Computed values

Calculations on an In atom (bonded to 6 O; 3.83 Å from the defect) at an O vacancy (charge 0; the missing O was bonded to 1 In and 2 Ga; nearest metals Ga at 1.7 Å, In at 2.0 Å, Ga at 2.1 Å, Ga at 3.0 Å and Zn at 3.3 Å) in amorphous InGaZnO4 (cooled at 270 K/ps) with r2SCAN meta-GGA (remark: not checked against measurements; a learned potential made the glass; with the core hole its sign may differ) yield an initial-state In 1s binding-energy shift (relative to its element's mean in the defect-free film) of 0.40 eV and an initial-state In 1s binding-energy shift (relative to the same atom without the defect) of 0.04 eV.